Calculations on a surface N atom (bonded to 2 Si, and to Zn of the adsorbate; 1.4 Å below the adsorbate-free surface's top heavy atom) beside the adsorbed product of the step N-H* + ZnEt2 → N-ZnEt* + C2H6 on β-Si3N4(0001) slab terminated by 6.0 NH2 and 6.0 NH per square nanometer of surface (0.67 nm⁻² coverage) with r2SCAN+rVV10 (remark: the product may have lower forms) yield a length of the shortest nitrogen–silicon bond of 1.68 Å, a maximum bond distance r_max(N–Si) of 1.69 Å and a surface–adsorbate N–Zn bond length of 1.93 Å.